Calculated properties

crystal; case; method; remark; result
Σ37 (610)[001] symmetric tilt grain boundary in CsCl-type IrAl; -; PBEsol with spin–orbit coupling + Landauer transport; the same calculation in r2SCAN missed its lab check on pure metals' clean boundaries; "ASR (area-specific resistance) 4.70 fΩ m²; mean reflection coefficient for electrons 60.1 %; Landauer conductance per unit area 0.1277 ×10¹⁵ S/m²"
Σ29 (730)[001] symmetric tilt grain boundary in bcc Nb; -; LAK + Landauer transport; "the same calculation in r2SCAN missed its lab check; may depend on the cell's size"; "ASR (area-specific resistance) 0.659 fΩ m²; mean reflection coefficient for electrons 55.4 %; Landauer conductance per unit area 0.8407 ×10¹⁵ S/m²"
Σ77 (8-23)[11-2] symmetric tilt grain boundary in fcc Cu; -; PBEsol + Landauer transport; the same calculation in r2SCAN missed its lab check; "ASR (area-specific resistance) 0.142 fΩ m²; mean reflection coefficient for electrons 14.0 %; Landauer conductance per unit area 0.9811 ×10¹⁵ S/m²"
junction of two (111)-oriented face-centered cubic rhodium crystals separated by 2 atomic planes of (110)-oriented body-centered cubic molybdenum; listed from the bottom up, matched at 6:5:6 surface cells, strained by up to 3%, each crystal's close-packed rows turned from the last one's by 19° then 19°, the two leads twinned; PBEsol + Landauer transport; "the same calculation in r2SCAN missed its lab check on sharp joins of pure metals; an idealized interface"; "ASR (area-specific resistance) 1.04 fΩ m²; mean reflection coefficient for electrons 69.8 %; Landauer conductance per unit area 0.6713 ×10¹⁵ S/m²"
fcc Cu(001) / Al-terminated CsCl-type RuAl(001) junction; listed from the bottom up, matched at 13:10 surface cells, strained by up to 1.7%, each crystal's close-packed rows turned from the last one's by 15°; r²SCAN + Landauer transport; "this method missed its lab check on sharp joins of pure metals; an idealized interface"; "ASR (area-specific resistance) 1.07 fΩ m²; mean probability of electron backscattering into the lower Cu for incidence from that side 52.9 %; mean electron reflection probability for incidence from the upper RuAl 57.8 %; Landauer conductance per unit area 0.5170 ×10¹⁵ S/m²"
the asymmetric 61.9° grain boundary (1 -5 5)/(-7 -1 1) (Σ17) in bcc W; -; LAK + Landauer transport; "the same calculation in r2SCAN missed its lab check; a lower structure may exist"; "ASR (area-specific resistance) 2.06 fΩ m²; mean probability of electron backscattering into the (1 -5 5) grain for incidence from that grain 58.5 %; mean probability of electron backscattering into the (-7 -1 1) grain for incidence from that grain 62.1 %; Landauer conductance per unit area 0.2923 ×10¹⁵ S/m²"
(213) twin boundary in MoSi2 with the C11b structure; -; PBEsol + Landauer transport; "the same calculation in r2SCAN missed its lab check on pure metals' clean boundaries; sensitive to the cell, as the crystal has few channels"; "ASR (area-specific resistance) 19.2 fΩ m²; mean reflection coefficient for electrons 73.5 %; Landauer conductance per unit area 0.03830 ×10¹⁵ S/m²"
asymmetric 22.6° grain boundary (13 -11 3)/(7 13 -9) (Σ13) in L12 Al3Sc; -; LAK + Landauer transport; "the same calculation in r2SCAN missed its lab check on pure metals' clean boundaries; a form of nearly equal energy has another resistance"; "ASR (area-specific resistance) 1.54 fΩ m²; mean probability of electron backscattering into the (13 -11 3) grain for incidence from that grain 46.9 %; mean probability of electron backscattering into the (7 13 -9) grain for incidence from that grain 45.8 %; Landauer conductance per unit area 0.3006 ×10¹⁵ S/m²"
(-6 6 5)//(-7 7 1) asymmetric tilt boundary between CsCl-type NiAl grains misoriented by 24.7° about [110]; -; PBEsol + Landauer transport; "the same calculation in r2SCAN missed its lab check on pure metals' clean boundaries; a lower structure may exist; a form of nearly equal energy has another resistance"; "ASR (area-specific resistance) 0.744 fΩ m²; mean probability of electron backscattering into the (-6 6 5) grain for incidence from that grain 45.0 %; mean probability of electron backscattering into the (-7 7 1) grain for incidence from that grain 43.0 %; Landauer conductance per unit area 0.5915 ×10¹⁵ S/m²"
Σ11 (995)/(-3 -3 13)[1-10] asymmetric tilt grain boundary in fcc Ir; -; LAK + Landauer transport; the same calculation in r2SCAN missed its lab check; "ASR (area-specific resistance) 0.549 fΩ m²; mean probability of electron backscattering into the (995) grain for incidence from that grain 50.6 %; mean probability of electron backscattering into the (-3 -3 13) grain for incidence from that grain 53.0 %; Landauer conductance per unit area 0.9434 ×10¹⁵ S/m²"
Σ37 (610)[001] symmetric tilt grain boundary in bcc Mo; -; PBEsol + Landauer transport; the same calculation in r2SCAN missed its lab check; "ASR (area-specific resistance) 0.488 fΩ m²; mean reflection coefficient for electrons 38.3 %; Landauer conductance per unit area 0.7855 ×10¹⁵ S/m²"
the Σ5 (430)/(100)[001] asymmetric tilt grain boundary in CsCl-type RuAl; -; PBEsol + Landauer transport; the same calculation in r2SCAN missed its lab check on pure metals' clean boundaries; "ASR (area-specific resistance) 1.80 fΩ m²; mean probability of electron backscattering into the (430) grain for incidence from that grain 71.3 %; mean probability of electron backscattering into the (100) grain for incidence from that grain 69.4 %; Landauer conductance per unit area 0.3899 ×10¹⁵ S/m²"